Relaxed structures from a DFT study of As on Si's site at the Si core of the basal 90° Shockley partial in SiC (P63mc)

They can include metastable forms and reference structures, such as a clean host or a free molecule. Learned potentials proposed many of the starting structures, and made any amorphous part.

The defect in the dipole's cell (AsC448Si447, charge +2, net moment 1 μB), relaxed in r2SCAN:
896
Lattice="19.5304 -20.1947 -1.4829 17.7455 20.1947 1.5496 0 0 12.3107" pbc="T T T"
C 7.01 -2.978 -0.084
Si 5.332 -2.253 -0.104
C 19.102 -17.97 -0.033
Si 20.904 -17.345 -0.034
C 20.983 -15.451 -0.01
C 15.688 -15.424 -0.012
Si 17.466 -14.798 -0.007
Si 22.777 -14.828 -0.004
C 17.498 -12.907 0.014
C 22.814 -12.922 0.022
Si 15.738 -12.272 0.016
Si 21.042 -12.287 0.021
Si 26.389 -12.319 0.045
C 10.428 -10.412 0.024
C 15.736 -10.396 0.034
C 21.052 -10.391 0.04
Si 13.964 -9.775 0.034
Si 19.272 -9.76 0.041
Si 24.619 -9.753 0.048
C 8.648 -7.949 0.005
Si 10.42 -7.353 0.038
C 31.812 -5.319 0.028
Si 6.934 -4.85 -0.033
Si 28.18 -4.592 0.037
C 33.734 -2.813 -0.005
C 28.17 -2.6 0.006
Si 31.972 -2.16 -0.019
C 26.399 -10.398 0.051
C 13.941 -7.899 0.052
C 19.251 -7.863 0.06
C 24.615 -7.832 0.063
C 29.973 -7.828 0.052
Si 15.696 -7.257 0.061
Si 21.022 -7.233 0.065
Si 26.398 -7.187 0.064
C 10.412 -5.506 0.062
C 15.645 -5.374 0.085
C 20.97 -5.339 0.085
C 26.384 -5.257 0.077
Si 12.138 -4.816 0.085
Si 17.391 -4.728 0.089
Si 22.737 -4.698 0.091
C 12.084 -2.933 0.132
C 17.279 -2.835 0.113
C 22.627 -2.798 0.117
Si 15.48 -2.218 0.123
Si 20.792 -2.19 0.113
Si 26.229 -2.111 0.117
C 20.589 -0.303 0.129
Si 18.77 0.324 0.124
Si 10.32 -2.406 0.157
C 15.257 -0.333 0.151
C 25.8 -0.242 0.238
Si 13.427 0.279 0.197
Si 24.014 0.377 0.18
C 9.897 -0.573 0.452
C 8.309 -0.558 1.101
C 29.633 -0.198 1.329
C 4.435 -2.875 1.448
Si 7.89 -2.39 1.442
C 2.927 -0.318 1.413
Si 4.759 0.293 1.365
Si 31.438 0.385 1.437
C 4.937 2.183 1.429
Si 6.778 2.767 1.438
Si 18.25 -17.331 1.509
C 23.656 -15.472 1.531
C 18.327 -15.441 1.528
Si 14.836 -14.773 1.53
Si 20.112 -14.811 1.532
Si 7.766 -7.346 1.538
C 7.779 -5.493 1.521
C 30.999 -2.763 1.533
Si 2.712 -2.213 1.451
Si 34.672 -2.189 1.528
Si 29.216 -2.07 1.509
C 34.878 -0.292 1.494
Si 36.687 0.334 1.503
C 31.588 2.273 1.505
Si 33.369 2.887 1.516
Si 28.181 3.047 1.521
C 6.819 4.676 1.494
C 28.179 4.878 1.546
Si 29.953 5.463 1.541
Si 10.43 10.432 1.543
C 15.799 12.31 1.53
C 21.099 12.285 1.534
Si 17.585 12.931 1.527
Si 22.871 12.89 1.535
Si 12.243 12.968 1.528
C 17.643 14.825 1.506
C 22.908 14.765 1.511
Si 14.102 15.48 1.504
Si 19.435 15.452 1.5
C 19.552 17.349 1.469
Si 17.811 17.995 1.471
C 14.855 -12.895 1.551
C 20.15 -12.913 1.555
C 25.487 -12.947 1.577
Si 13.093 -12.265 1.553
Si 18.384 -12.281 1.556
Si 23.712 -12.298 1.567
C 13.088 -10.403 1.569
C 18.388 -10.394 1.575
C 23.725 -10.39 1.583
Si 11.313 -9.801 1.567
Si 16.614 -9.763 1.577
Si 21.942 -9.757 1.583
Si 27.291 -9.754 1.593
C 11.302 -7.943 1.577
C 16.588 -7.874 1.596
C 21.928 -7.851 1.601
C 27.296 -7.821 1.6
Si 13.054 -7.294 1.593
Si 18.351 -7.243 1.602
Si 23.706 -7.215 1.605
Si 29.08 -7.182 1.589
C 13.019 -5.423 1.62
C 18.296 -5.355 1.624
C 23.666 -5.311 1.624
C 29.093 -5.239 1.577
Si 9.542 -4.915 1.602
Si 14.752 -4.751 1.629
Si 20.053 -4.716 1.628
Si 25.444 -4.658 1.627
Si 30.927 -4.67 1.564
C 19.937 -2.821 1.65
C 10.511 2.085 1.648
C 15.94 2.202 1.648
C 21.249 2.23 1.642
C 26.428 2.427 1.636
Si 12.304 2.769 1.647
Si 17.699 2.839 1.637
Si 22.977 2.886 1.64
C 12.237 4.672 1.604
C 17.616 4.726 1.609
C 22.921 4.763 1.608
Si 8.627 5.285 1.561
Si 14.02 5.331 1.602
Si 19.376 5.368 1.605
Si 24.657 5.442 1.594
C 8.636 7.218 1.555
C 13.992 7.239 1.578
C 19.34 7.258 1.582
C 24.643 7.304 1.577
C 29.954 7.324 1.561
Si 12.204 7.861 1.569
Si 17.557 7.88 1.577
Si 22.866 7.9 1.578
Si 28.18 7.93 1.564
C 12.207 9.777 1.55
C 17.55 9.771 1.556
C 22.856 9.768 1.562
Si 15.776 10.406 1.55
Si 21.087 10.4 1.555
Si 26.396 10.386 1.566
C 9.557 -3.086 1.667
C 14.652 -2.859 1.66
C 25.357 -2.747 1.661
Si 12.867 -2.259 1.681
Si 18.124 -2.202 1.652
Si 23.484 -2.163 1.662
C 17.925 -0.316 1.665
C 23.225 -0.279 1.713
Si 16.106 0.31 1.68
Si 21.412 0.341 1.678
C 12.578 -0.377 1.763
As 26.678 0.528 1.831
Si 10.705 0.186 1.892
Si 7.492 0.207 2.747
Si 28.954 0.56 2.838
C 5.618 -0.36 2.875
C 19.1 -17.97 3.046
Si 20.903 -17.345 3.044
Si 6.934 -4.85 3.045
C 7.01 -2.978 2.993
Si 5.332 -2.253 2.974
C 32.241 -0.266 2.992
Si 2.073 0.321 2.961
Si 34.045 0.35 3.029
C 7.685 2.105 2.967
C 2.239 2.213 2.983
C 28.994 2.384 3.045
Si 4.056 2.826 2.977
Si 30.779 2.949 3.048
Si 5.93 5.33 3.034
C 14.975 14.84 3.046
C 20.288 14.808 3.045
Si 22.07 15.424 3.041
Si 16.78 15.463 3.041
C 16.893 17.363 3.016
C 20.982 -15.452 3.068
C 15.687 -15.424 3.065
Si 17.466 -14.799 3.07
Si 22.777 -14.828 3.074
C 17.498 -12.908 3.091
C 22.814 -12.922 3.1
Si 15.738 -12.273 3.093
Si 21.042 -12.287 3.098
Si 26.389 -12.319 3.123
C 10.428 -10.413 3.102
C 15.735 -10.396 3.111
C 21.052 -10.391 3.117
C 26.399 -10.398 3.129
Si 13.964 -9.775 3.112
Si 19.272 -9.76 3.118
Si 24.619 -9.753 3.126
C 8.648 -7.949 3.083
C 13.941 -7.899 3.13
C 19.25 -7.863 3.138
C 24.615 -7.832 3.141
C 29.973 -7.828 3.129
Si 10.42 -7.353 3.116
Si 15.696 -7.257 3.138
Si 21.021 -7.233 3.143
Si 26.398 -7.188 3.142
C 10.412 -5.506 3.14
C 31.812 -5.319 3.106
Si 28.18 -4.594 3.113
C 33.734 -2.813 3.073
C 28.172 -2.606 3.081
Si 31.972 -2.159 3.06
C 34.205 2.239 3.053
Si 9.545 2.691 3.139
C 9.528 4.626 3.118
C 14.936 4.71 3.148
C 20.276 4.738 3.149
C 25.545 4.84 3.134
C 30.807 4.814 3.075
Si 11.32 5.295 3.133
Si 16.708 5.354 3.143
Si 22.026 5.388 3.143
Si 27.299 5.479 3.095
C 11.31 7.219 3.11
C 16.672 7.252 3.119
C 21.996 7.269 3.12
C 27.295 7.331 3.102
Si 9.53 7.861 3.094
Si 14.884 7.872 3.114
Si 20.217 7.887 3.117
Si 25.518 7.921 3.112
C 9.537 9.787 3.083
C 14.882 9.772 3.093
C 20.207 9.768 3.098
C 25.511 9.776 3.106
Si 13.105 10.413 3.087
Si 18.437 10.405 3.092
Si 23.736 10.391 3.098
C 13.126 12.327 3.07
C 18.457 12.3 3.07
C 23.739 12.261 3.079
Si 14.921 12.941 3.066
Si 20.234 12.92 3.068
C 15.645 -5.374 3.163
C 20.969 -5.339 3.163
C 26.384 -5.259 3.155
Si 12.138 -4.816 3.162
Si 17.391 -4.727 3.167
Si 22.735 -4.699 3.169
C 12.084 -2.933 3.21
C 17.279 -2.834 3.19
C 22.623 -2.8 3.196
Si 10.32 -2.406 3.234
Si 15.481 -2.218 3.201
Si 20.789 -2.19 3.192
Si 26.236 -2.111 3.206
C 15.258 -0.333 3.228
C 20.579 -0.304 3.211
Si 18.766 0.324 3.203
C 13.247 2.171 3.199
C 18.606 2.215 3.181
C 23.867 2.262 3.184
Si 15.019 2.818 3.182
Si 20.352 2.855 3.176
Si 25.553 2.993 3.184
Si 13.427 0.279 3.275
Si 24.033 0.379 3.263
C 25.849 -0.23 3.383
C 9.897 -0.573 3.53
C 8.309 -0.558 4.178
C 29.622 -0.204 4.402
Si 4.759 0.293 4.443
C 4.435 -2.875 4.525
Si 7.89 -2.39 4.519
Si 2.713 -2.213 4.529
C 2.928 -0.318 4.49
Si 31.428 0.391 4.513
C 4.937 2.183 4.507
Si 6.778 2.767 4.516
C 19.552 17.35 4.548
Si 17.81 17.995 4.549
C 18.001 19.891 4.525
Si 18.247 -17.331 4.587
C 23.656 -15.472 4.609
C 18.326 -15.441 4.606
Si 14.836 -14.771 4.607
Si 20.112 -14.812 4.61
C 14.856 -12.893 4.628
C 20.15 -12.913 4.633
Si 13.093 -12.266 4.63
Si 18.384 -12.281 4.634
Si 23.712 -12.298 4.644
C 13.087 -10.404 4.646
Si 11.313 -9.801 4.644
Si 7.766 -7.347 4.616
C 7.779 -5.493 4.599
Si 30.926 -4.67 4.642
C 30.996 -2.763 4.61
Si 34.668 -2.189 4.607
Si 29.21 -2.075 4.584
C 34.868 -0.292 4.578
Si 36.683 0.334 4.584
C 31.584 2.275 4.581
Si 33.367 2.887 4.592
Si 28.162 3.034 4.612
C 6.819 4.676 4.571
C 28.179 4.871 4.62
Si 8.627 5.285 4.638
Si 29.95 5.459 4.62
C 8.636 7.218 4.632
C 29.954 7.322 4.638
Si 12.204 7.861 4.647
Si 28.181 7.93 4.642
C 12.207 9.777 4.628
C 17.55 9.771 4.634
C 22.856 9.768 4.64
Si 10.43 10.432 4.621
Si 15.776 10.406 4.628
Si 21.087 10.4 4.633
Si 26.397 10.386 4.643
C 15.799 12.31 4.608
C 21.099 12.285 4.611
Si 17.585 12.931 4.605
Si 22.871 12.89 4.612
Si 12.243 12.968 4.606
C 17.643 14.825 4.584
C 22.908 14.765 4.589
Si 14.102 15.48 4.582
Si 19.435 15.452 4.578
C 25.487 -12.947 4.654
C 18.388 -10.394 4.653
C 23.725 -10.391 4.66
Si 16.614 -9.763 4.654
Si 21.942 -9.757 4.66
Si 27.291 -9.754 4.671
C 11.302 -7.943 4.655
C 16.588 -7.875 4.674
C 21.928 -7.851 4.678
C 27.296 -7.822 4.677
Si 13.054 -7.295 4.67
Si 18.351 -7.243 4.68
Si 23.705 -7.216 4.683
Si 29.08 -7.182 4.667
C 13.019 -5.423 4.697
C 18.296 -5.355 4.702
C 23.665 -5.312 4.702
C 29.092 -5.24 4.654
Si 9.542 -4.915 4.68
Si 14.752 -4.751 4.706
Si 20.052 -4.716 4.707
Si 25.443 -4.659 4.704
C 9.557 -3.086 4.744
C 14.652 -2.859 4.738
C 19.937 -2.821 4.729
C 25.352 -2.748 4.738
Si 18.124 -2.202 4.731
Si 23.481 -2.166 4.739
C 17.924 -0.316 4.745
C 10.511 2.085 4.726
C 15.94 2.202 4.726
C 21.25 2.229 4.72
C 26.429 2.394 4.708
Si 12.304 2.769 4.724
Si 17.699 2.839 4.716
Si 22.978 2.885 4.719
C 12.237 4.672 4.681
C 17.615 4.726 4.687
C 22.922 4.763 4.685
Si 14.02 5.331 4.68
Si 19.376 5.368 4.683
Si 24.658 5.442 4.674
C 13.992 7.239 4.656
C 19.34 7.258 4.66
C 24.643 7.304 4.655
Si 17.557 7.881 4.655
Si 22.866 7.9 4.656
Si 12.867 -2.259 4.758
C 12.578 -0.377 4.841
C 23.224 -0.282 4.785
Si 16.105 0.31 4.758
Si 21.411 0.34 4.752
Si 10.705 0.186 4.97
Si 26.623 0.56 4.961
Si 7.493 0.207 5.825
Si 28.821 0.562 5.882
C 5.619 -0.36 5.953
Si 2.074 0.321 6.038
C 7.685 2.105 6.045
C 19.099 -17.97 6.123
Si 20.903 -17.345 6.121
C 20.982 -15.452 6.145
C 15.686 -15.423 6.143
Si 17.465 -14.798 6.148
Si 6.934 -4.85 6.122
C 7.01 -2.978 6.071
Si 5.333 -2.253 6.052
Si 31.961 -2.161 6.139
C 32.206 -0.266 6.077
Si 34.033 0.353 6.112
C 2.239 2.213 6.061
C 34.198 2.24 6.131
C 29.011 2.396 6.121
Si 4.056 2.826 6.054
Si 30.772 2.954 6.124
Si 5.93 5.33 6.112
C 13.126 12.328 6.148
C 18.457 12.3 6.148
Si 14.921 12.942 6.144
Si 20.234 12.92 6.146
C 14.974 14.841 6.125
C 20.288 14.808 6.122
Si 22.07 15.424 6.119
Si 16.779 15.464 6.119
C 16.891 17.364 6.094
Si 22.777 -14.828 6.151
C 17.498 -12.908 6.169
C 22.814 -12.922 6.177
Si 15.738 -12.272 6.171
Si 21.042 -12.287 6.176
Si 26.389 -12.319 6.201
C 10.429 -10.413 6.18
C 15.735 -10.396 6.189
C 21.051 -10.391 6.195
C 26.398 -10.399 6.206
Si 13.963 -9.775 6.189
Si 19.272 -9.76 6.196
Si 24.619 -9.753 6.204
C 8.648 -7.95 6.161
C 13.941 -7.899 6.207
C 19.25 -7.863 6.215
C 24.615 -7.833 6.218
C 29.973 -7.828 6.206
Si 10.42 -7.353 6.193
Si 15.696 -7.257 6.216
Si 21.021 -7.234 6.22
Si 26.398 -7.189 6.22
C 10.412 -5.506 6.217
C 15.645 -5.374 6.24
C 20.969 -5.339 6.241
C 26.382 -5.26 6.232
C 31.81 -5.317 6.184
Si 12.139 -4.817 6.24
Si 17.391 -4.728 6.245
Si 22.736 -4.699 6.247
Si 28.177 -4.594 6.19
C 33.727 -2.81 6.151
C 28.164 -2.608 6.156
Si 9.545 2.691 6.217
Si 25.562 2.983 6.241
C 9.528 4.626 6.196
C 14.936 4.71 6.225
C 20.277 4.738 6.226
C 25.547 4.834 6.213
C 30.811 4.818 6.152
Si 11.32 5.295 6.21
Si 16.708 5.354 6.221
Si 22.026 5.387 6.221
Si 27.301 5.474 6.171
C 11.311 7.219 6.188
C 16.672 7.252 6.197
C 21.996 7.269 6.198
C 27.296 7.328 6.179
Si 9.53 7.861 6.172
Si 14.884 7.872 6.191
Si 20.217 7.887 6.195
Si 25.519 7.92 6.191
C 9.537 9.787 6.16
C 14.882 9.772 6.171
C 20.207 9.768 6.175
C 25.511 9.775 6.183
Si 13.105 10.413 6.164
Si 18.437 10.404 6.169
Si 23.737 10.39 6.176
C 23.739 12.261 6.157
C 12.084 -2.933 6.287
C 17.279 -2.835 6.268
C 22.625 -2.8 6.276
Si 10.32 -2.406 6.312
Si 15.48 -2.218 6.279
Si 20.791 -2.19 6.271
Si 26.227 -2.099 6.278
C 15.257 -0.333 6.306
C 20.584 -0.304 6.29
Si 18.768 0.324 6.282
Si 24.027 0.376 6.334
C 13.246 2.171 6.276
C 18.607 2.215 6.259
C 23.868 2.262 6.262
Si 15.018 2.818 6.26
Si 20.353 2.854 6.254
C 25.834 -0.23 6.431
Si 13.427 0.279 6.353
C 9.897 -0.573 6.608
C 8.309 -0.558 7.256
C 29.531 -0.196 7.484
Si 4.76 0.293 7.52
C 4.436 -2.875 7.603
Si 7.89 -2.39 7.597
Si 2.713 -2.213 7.606
C 2.929 -0.318 7.567
C 34.87 -0.292 7.65
Si 31.406 0.406 7.601
C 4.937 2.183 7.585
Si 6.778 2.767 7.593
C 6.82 4.676 7.649
C 19.552 17.35 7.625
Si 17.81 17.995 7.627
C 18.002 19.891 7.602
Si 18.248 -17.331 7.664
C 23.656 -15.472 7.686
C 18.326 -15.441 7.684
Si 14.837 -14.771 7.687
Si 20.112 -14.811 7.688
C 14.855 -12.893 7.706
C 20.15 -12.913 7.71
C 25.487 -12.947 7.732
Si 13.093 -12.266 7.708
Si 18.384 -12.281 7.712
Si 23.712 -12.298 7.722
C 13.087 -10.404 7.724
C 18.388 -10.394 7.731
C 23.724 -10.391 7.738
Si 11.313 -9.801 7.722
Si 16.614 -9.763 7.732
Si 21.942 -9.757 7.738
Si 27.291 -9.754 7.749
C 11.302 -7.943 7.732
Si 7.766 -7.347 7.693
Si 13.054 -7.295 7.748
Si 29.079 -7.182 7.744
C 7.779 -5.493 7.676
C 29.091 -5.241 7.731
Si 30.922 -4.667 7.719
C 30.985 -2.754 7.688
Si 34.668 -2.188 7.683
Si 29.19 -2.081 7.666
Si 36.684 0.334 7.658
C 31.576 2.281 7.661
Si 33.365 2.889 7.672
Si 28.174 3.027 7.678
C 28.179 4.865 7.699
Si 8.627 5.285 7.716
Si 29.951 5.458 7.696
C 8.636 7.218 7.71
C 13.992 7.239 7.733
C 19.34 7.259 7.737
C 24.644 7.302 7.733
C 29.953 7.321 7.716
Si 12.204 7.861 7.725
Si 17.557 7.881 7.733
Si 22.867 7.899 7.733
Si 28.181 7.929 7.719
C 12.207 9.777 7.706
C 17.55 9.771 7.712
C 22.857 9.768 7.717
Si 10.43 10.432 7.698
Si 15.776 10.406 7.706
Si 21.088 10.399 7.711
Si 26.397 10.385 7.721
C 15.799 12.31 7.686
C 21.099 12.284 7.689
Si 17.585 12.931 7.683
Si 22.871 12.89 7.69
Si 12.242 12.969 7.684
C 17.643 14.825 7.661
C 22.908 14.765 7.666
Si 14.099 15.482 7.66
Si 19.435 15.452 7.656
C 16.588 -7.874 7.752
C 21.928 -7.852 7.756
C 27.295 -7.822 7.755
Si 18.351 -7.243 7.757
Si 23.705 -7.216 7.76
C 13.019 -5.423 7.775
C 18.295 -5.355 7.779
C 23.666 -5.312 7.78
Si 9.542 -4.915 7.757
Si 14.752 -4.751 7.784
Si 20.052 -4.716 7.784
Si 25.444 -4.658 7.782
C 9.557 -3.086 7.822
C 14.652 -2.859 7.816
C 19.936 -2.822 7.806
C 25.359 -2.749 7.818
Si 12.867 -2.259 7.836
Si 18.123 -2.202 7.808
Si 23.488 -2.166 7.819
C 17.923 -0.317 7.822
Si 16.105 0.31 7.836
Si 21.416 0.341 7.833
C 10.511 2.085 7.804
C 15.939 2.202 7.804
C 21.253 2.23 7.798
C 26.439 2.383 7.783
Si 12.303 2.769 7.802
Si 17.699 2.839 7.793
Si 22.982 2.886 7.794
C 12.237 4.672 7.759
C 17.615 4.726 7.765
C 22.923 4.763 7.763
Si 14.02 5.331 7.758
Si 19.376 5.368 7.76
Si 24.661 5.438 7.75
C 12.578 -0.377 7.919
C 23.235 -0.28 7.868
Si 10.704 0.186 8.047
Si 26.556 0.556 7.966
Si 7.493 0.207 8.902
C 5.619 -0.36 9.031
Si 28.906 0.569 9.036
C 7.011 -2.978 9.149
Si 5.333 -2.253 9.129
C 32.217 -0.263 9.142
Si 2.074 0.321 9.115
C 7.685 2.105 9.123
C 2.239 2.213 9.138
Si 4.056 2.826 9.132
C 19.1 -17.97 9.2
Si 20.903 -17.345 9.198
C 20.982 -15.451 9.223
C 15.688 -15.423 9.221
Si 17.466 -14.798 9.226
Si 22.777 -14.828 9.229
C 17.498 -12.907 9.247
Si 15.738 -12.272 9.248
C 8.648 -7.949 9.238
Si 6.934 -4.85 9.2
C 33.728 -2.81 9.227
C 28.173 -2.618 9.241
Si 31.964 -2.157 9.214
Si 34.037 0.352 9.182
C 34.2 2.24 9.207
C 29 2.395 9.21
Si 30.777 2.956 9.211
C 30.809 4.818 9.232
Si 5.93 5.33 9.189
Si 27.302 5.475 9.248
Si 9.53 7.861 9.25
C 9.537 9.787 9.238
C 14.882 9.772 9.248
Si 13.105 10.413 9.242
Si 18.437 10.404 9.247
C 13.126 12.328 9.225
C 18.457 12.3 9.225
C 23.739 12.261 9.234
Si 14.92 12.942 9.221
Si 20.234 12.92 9.223
C 14.974 14.842 9.201
C 20.288 14.808 9.2
Si 22.07 15.424 9.196
Si 16.779 15.464 9.196
C 16.89 17.364 9.171
C 22.814 -12.922 9.255
Si 21.042 -12.287 9.254
Si 26.389 -12.319 9.278
C 10.428 -10.413 9.257
C 15.736 -10.395 9.267
C 21.052 -10.391 9.273
C 26.399 -10.399 9.284
Si 13.964 -9.775 9.267
Si 19.272 -9.76 9.274
Si 24.619 -9.753 9.281
C 13.941 -7.899 9.285
C 19.25 -7.864 9.293
C 24.615 -7.833 9.296
C 29.972 -7.827 9.284
Si 10.42 -7.353 9.271
Si 15.696 -7.257 9.293
Si 21.021 -7.234 9.298
Si 26.398 -7.189 9.297
C 10.412 -5.506 9.295
C 15.645 -5.374 9.318
C 20.969 -5.34 9.318
C 26.384 -5.262 9.31
C 31.81 -5.316 9.26
Si 12.138 -4.816 9.318
Si 17.391 -4.728 9.322
Si 22.735 -4.7 9.324
Si 28.18 -4.598 9.271
C 17.279 -2.835 9.346
Si 20.79 -2.191 9.347
C 18.607 2.215 9.335
C 23.875 2.264 9.339
Si 9.545 2.691 9.294
Si 15.018 2.818 9.338
Si 20.353 2.855 9.33
Si 25.572 2.979 9.331
C 9.528 4.626 9.273
C 14.936 4.71 9.303
C 20.277 4.738 9.303
C 25.551 4.83 9.288
Si 11.32 5.295 9.288
Si 16.708 5.354 9.298
Si 22.026 5.387 9.297
C 11.311 7.219 9.265
C 16.672 7.252 9.275
C 21.996 7.269 9.276
C 27.296 7.328 9.256
Si 14.884 7.872 9.269
Si 20.217 7.887 9.273
Si 25.52 7.919 9.267
C 20.207 9.768 9.253
C 25.511 9.775 9.261
Si 23.737 10.39 9.253
C 12.084 -2.933 9.365
C 22.623 -2.802 9.351
Si 10.32 -2.406 9.389
Si 15.48 -2.218 9.357
Si 26.25 -2.106 9.354
C 15.257 -0.333 9.384
C 20.581 -0.305 9.364
Si 13.427 0.279 9.431
Si 18.767 0.324 9.358
Si 24.052 0.386 9.409
C 13.246 2.171 9.354
C 25.927 -0.223 9.513
C 9.897 -0.573 9.685
C 8.309 -0.558 10.333
C 2.929 -0.318 10.645
C 29.618 -0.2 10.571
Si 4.759 0.293 10.598
Si 18.25 -17.331 10.742
C 4.435 -2.875 10.68
Si 7.89 -2.39 10.674
Si 2.713 -2.213 10.683
Si 29.211 -2.073 10.742
C 34.873 -0.292 10.724
Si 36.685 0.334 10.734
Si 31.428 0.394 10.679
C 4.937 2.183 10.662
C 31.585 2.277 10.739
Si 6.778 2.767 10.671
C 6.819 4.676 10.727
C 17.643 14.825 10.739
C 22.908 14.765 10.744
Si 14.099 15.482 10.737
Si 19.435 15.452 10.733
C 19.552 17.35 10.702
Si 17.81 17.995 10.704
C 18.002 19.891 10.678
C 23.656 -15.472 10.764
C 18.327 -15.441 10.761
Si 14.838 -14.77 10.764
Si 20.112 -14.811 10.765
C 14.857 -12.892 10.784
C 20.15 -12.913 10.788
C 25.487 -12.947 10.81
Si 13.094 -12.264 10.786
Si 18.384 -12.281 10.79
Si 23.712 -12.298 10.8
C 13.088 -10.403 10.802
C 18.388 -10.394 10.809
C 23.725 -10.391 10.816
Si 11.313 -9.801 10.799
Si 16.614 -9.763 10.81
Si 21.942 -9.757 10.816
Si 27.291 -9.754 10.827
C 11.302 -7.943 10.81
C 16.588 -7.874 10.829
C 21.928 -7.851 10.834
C 27.296 -7.822 10.833
Si 7.766 -7.346 10.771
Si 13.054 -7.294 10.826
Si 18.351 -7.243 10.835
Si 23.705 -7.216 10.838
Si 29.08 -7.182 10.823
C 7.779 -5.493 10.754
C 29.093 -5.241 10.812
Si 9.542 -4.915 10.835
Si 30.926 -4.669 10.798
C 30.996 -2.761 10.768
Si 34.669 -2.188 10.76
Si 33.368 2.888 10.75
Si 28.167 3.037 10.774
C 12.237 4.672 10.837
C 17.615 4.726 10.842
C 22.923 4.762 10.84
C 28.18 4.873 10.779
Si 8.627 5.285 10.794
Si 14.02 5.331 10.835
Si 19.376 5.368 10.838
Si 24.66 5.438 10.826
Si 29.951 5.461 10.777
C 8.636 7.218 10.788
C 13.992 7.239 10.811
C 19.34 7.258 10.815
C 24.644 7.302 10.809
C 29.954 7.323 10.794
Si 12.204 7.861 10.802
Si 17.557 7.881 10.81
Si 22.867 7.899 10.811
Si 28.181 7.929 10.797
C 12.206 9.777 10.783
C 17.55 9.771 10.789
C 22.857 9.768 10.795
Si 10.43 10.432 10.776
Si 15.776 10.406 10.783
Si 21.088 10.399 10.788
Si 26.397 10.386 10.799
C 15.799 12.31 10.763
C 21.099 12.284 10.767
Si 17.585 12.931 10.76
Si 22.871 12.89 10.768
Si 12.242 12.969 10.761
C 13.019 -5.423 10.852
C 18.296 -5.355 10.857
C 23.666 -5.312 10.857
Si 14.752 -4.751 10.861
Si 20.052 -4.716 10.862
Si 25.444 -4.659 10.857
C 9.557 -3.086 10.9
C 14.652 -2.859 10.893
C 19.937 -2.821 10.884
C 25.357 -2.748 10.886
Si 12.867 -2.259 10.914
Si 18.124 -2.202 10.886
Si 23.488 -2.168 10.89
C 17.924 -0.316 10.899
C 23.239 -0.283 10.93
Si 16.105 0.31 10.913
Si 21.416 0.342 10.9
C 10.511 2.085 10.881
C 15.94 2.202 10.881
C 21.252 2.23 10.873
C 26.437 2.389 10.871
Si 12.303 2.769 10.88
Si 17.699 2.839 10.87
Si 22.98 2.885 10.871
C 12.578 -0.377 10.996
Si 10.704 0.186 11.125
Si 26.643 0.555 11.106
Si 7.492 0.207 11.98
C 5.618 -0.36 12.108
Si 28.844 0.557 12.078
C 32.238 -0.268 12.22
Si 2.074 0.321 12.192
C 7.685 2.105 12.2
C 2.239 2.213 12.215
Si 4.056 2.826 12.209
C 16.892 17.363 12.248
Si 34.045 0.35 12.261
C 34.204 2.239 12.285
C 29.014 2.399 12.285
Si 30.778 2.953 12.286
C 30.813 4.819 12.31
Si 5.93 5.33 12.267
Si 27.299 5.478 12.325
C 11.311 7.219 12.343
C 27.295 7.33 12.335
Si 9.53 7.861 12.327
Si 14.884 7.872 12.347
Si 25.518 7.92 12.345
C 9.537 9.787 12.316
C 14.882 9.772 12.326
C 20.207 9.768 12.331
C 25.511 9.776 12.338
Si 13.105 10.413 12.319
Si 18.437 10.404 12.325
Si 23.736 10.39 12.331
C 13.126 12.328 12.302
C 18.457 12.3 12.303
C 23.739 12.261 12.312
Si 14.921 12.942 12.298
Si 20.234 12.92 12.301
C 14.974 14.841 12.278
C 20.288 14.808 12.277
Si 22.07 15.424 12.274
Si 16.779 15.464 12.274
C 13.246 2.171 12.432
C 18.608 2.215 12.413
C 23.864 2.262 12.418
Si 9.545 2.691 12.372
Si 15.018 2.818 12.415
Si 20.353 2.854 12.408
Si 25.553 2.985 12.39
C 9.528 4.626 12.351
C 14.936 4.71 12.381
C 20.277 4.738 12.381
C 25.546 4.835 12.368
Si 11.32 5.295 12.366
Si 16.708 5.354 12.376
Si 22.026 5.387 12.375
C 16.672 7.252 12.352
C 21.997 7.269 12.353
Si 20.217 7.887 12.35
C 18.003 19.891 13.755
